{"compound": "bare Mo(110) versus amorphous SiO2 with 4.1 OH per nm²", "system": "initial uptake of MoOCl4 after the inhibitor 3-hexyne (100 Pa; a full layer wherever it stays), precursor at 10 Pa", "method": "transition-state theory on r²SCAN+rVV10 (no better than guessing on published processes)", "remark": "this method missed its lab check on sticking probabilities; first steps on ideal surfaces, not a film's selectivity; one patch of a glass that a learned potential made; the slab has a lower form; this approach missed its lab check on selectivity; uptake on Mo(110) is rough", "log10 of the uptake rate on Mo(110) over that on SiO2 (250 °C)": 1.2, "log10 of the uptake rate on Mo(110) over that on SiO2 (400 °C)": 1.7}